Simulation summary

With r²SCAN, we obtain for W2MoTaN4 in P3m1 a density of states within about 0.2 eV of the Fermi level of 0.307 states/eV per atom.
Calculations on Hf3V2Te10 in P-3m1 with PBE+D3(BJ) yield a net moment of 0.17 μB/atom.